Compound  System  Theory  Remark  Result
gaseous BMe(OH)  name: hydroxo(methyl)boron  r2SCAN-D4//ωB97X-D3(BJ)  not checked against measurements  vertical ionization energy 7.82 eV; adiabatic ionization energy 6.30 eV; AEA -0.05 eV; vertical detachment energy of the anion 0.18 eV
gaseous RuO2I2  name: diiododioxoruthenium  r2SCAN-D4//ωB97X-D3(BJ)  not checked against measurements; the double hybrid and the other functionals disagree  vertical ionization energy 8.96 eV
gaseous GaMe3(C2H4)  name: (ethylene)trimethylgallium  ωB97M-V//ωB97X-D3(BJ)  not checked against measurements  vertical ionization energy 9.20 eV; adiabatic ionization energy 8.16 eV; AEA 0.34 eV; vertical detachment energy of the anion 1.83 eV
gaseous Zn(OAc)  name: (acetato)zinc  CCSD(T)//ωB97X-D3(BJ)  not checked against measurements  vertical ionization energy 8.19 eV; adiabatic ionization energy 7.92 eV; E(neutral) − E(anion) with both at the neutral equilibrium geometry 1.39 eV; adiabatic electron affinity (rearranged anion) 1.76 eV; vertical detachment energy (VDE) of the structurally rearranged anion 2.63 eV
gaseous In(acac)  name: (acetylacetonato)indium  CCSD(T)//ωB97X-D3(BJ)  not checked against measurements  vertical ionization energy 8.51 eV; adiabatic ionization energy 7.89 eV
gaseous Cu(OH)  name: hydroxocopper  CCSD(T)//ωB97X-D3(BJ)  not checked against measurements  vertical ionization energy 9.44 eV; adiabatic ionization energy 9.39 eV; E(neutral) − E(anion) with both at the neutral equilibrium geometry 0.94 eV; AEA 0.94 eV; vertical detachment energy of the anion 1.05 eV
gaseous HfCp2(OMe)  name: bis(cyclopentadienyl)(methoxo)hafnium  B2GP-PLYP-D3(BJ)//ωB97X-D3(BJ)  not checked against measurements  vertical ionization energy 5.42 eV; adiabatic ionization energy 5.36 eV
gaseous In(OH)3  name: trihydroxoindium  r2SCAN-D4//ωB97X-D3(BJ)  not checked against measurements  vertical ionization energy 10.40 eV; adiabatic ionization energy 10.09 eV; E(neutral) − E(anion) with both at the neutral equilibrium geometry 0.52 eV; AEA 1.42 eV; vertical detachment energy of the anion 2.45 eV